Computed values

## magnesium cyanamide (MgCN₂) (space group P6₃/mmc, #194)
r2SCAN results
enthalpy of formation: -0.75 eV atom⁻¹
lab value: MgCN2 (R-3m): formation enthalpy -61 kcal/mol (298 K)

## Mo₂NbRh (space group P4₂/mmc, #131)
r2SCAN results
net spin moment: 0.00 μB/atom

## CuS₃Ta (space group Pnma, #62)
HSE06 results
net spin moment: 0.00 μB/atom

## BiCaF₆ (space group R3̄, #148)
r2SCAN results
density: 4.25 g/cm3
E_coh: 4.12 eV atom⁻¹